At the GGA-PBEsol level, L12 TaIr3 shows a density of states within about 0.2 eV of the Fermi energy of 0.361 states/eV per atom and an avg. Fermi velocity vF of 6.129 10⁵ m/s.
At the HSE level, the Sr-In compound SrIn4 in #139 shows a density of states within about 0.2 eV of the Fermi energy of 0.211 states/eV per atom.
At the LDA level, the Mg-Hf-Au compound MgHfAu2 in #225 (on the lattice of MgHfPd2) shows a density of states within about 0.2 eV of the Fermi energy of 0.445 states/eV per atom and an avg. Fermi velocity vF of 6.835 10⁵ m/s.
According to r²SCAN, the Ni-Co compound NiCo3 in #221 has a density of states within about 0.2 eV of the Fermi energy of 0.747 states/eV per atom, an avg. Fermi velocity vF of 3.902 10⁵ m/s, a spin polarisation in the vicinity of the Fermi level of -67.98 % and a maximum local spin moment of 1.958 μ_B.
According to SG4, In2AlNAs2 in P3m1 has a density of states within about 0.2 eV of the Fermi energy of 0.122 states/eV per atom.
According to HSE, the Y-Cu-Ga compound YCuGa5 in #123 has a density of states within about 0.2 eV of the Fermi energy of 0.309 states/eV per atom.
At the WC level, Au in #166 shows a density of states within about 0.2 eV of the Fermi energy of 0.299 states/eV per atom and an avg. Fermi velocity vF of 12.58 10⁵ m/s.
According to MGGAC, the Sc-Ir-Cu compound Sc2IrCu in #225 (+0.8% biaxial strain in the (110) plane) has a density of states within about 0.2 eV of the Fermi energy of 0.532 states/eV per atom and an avg. Fermi velocity vF of 5.006 10⁵ m/s.
According to r2SCAN+rVV10, NbMo2Si6 (niobium molybdenum silicide) in #21 (+2% biaxial strain in the (001) plane) has a density of states within about 0.2 eV of the Fermi energy of 0.265 states/eV per atom, a ΔE vs. the undeformed cell of 14.37 meV atom⁻¹ and a mean in-plane stress σ∥ (positive = tensile) of 8.007 GPa.
At the HSE level, the Mg-Y-Zn-In compound MgYZn2In in #119 shows a density of states within about 0.2 eV of the Fermi energy of 0.433 states/eV per atom.
According to r2SCAN+SOC, AuSi (gold silicide) in #71 (on the lattice of CuSi) has a density of states within about 0.2 eV of the Fermi energy of 0.170 states/eV per atom and an avg. Fermi velocity vF of 8.901 10⁵ m/s.
According to SCAN, VSnS3Se in #6 has a density of states within about 0.2 eV of the Fermi energy of 0.304 states/eV per atom, a spin polarisation in the vicinity of the Fermi level of 75.37 % and a maximum local spin moment of 1.255 μ_B.
According to GW (G0W0 from PBEsol), the Ta-Tl compound Ta3Tl in #123 (at 4.5 GPa) has a density of states within about 0.2 eV of the Fermi energy of 0.489 states/eV per atom and an avg. Fermi velocity vF of 3.944 10⁵ m/s.
At the HSE level, the Ta-Nb-Mn compound TaNb2Mn in #71 shows a density of states within about 0.2 eV of the Fermi energy of 0.430 states/eV per atom and an avg. Fermi velocity vF of 6.267 10⁵ m/s.
At the LDA level, Zn3Al5 in Cmmm shows a density of states within about 0.2 eV of the Fermi energy of 0.329 states/eV per atom.
According to mBEEF, BaHfRuAs2 (barium hafnium ruthenium arsenide) in #119 (on the lattice of BaTaRuAs2) has a density of states within about 0.2 eV of the Fermi energy of 0.470 states/eV per atom.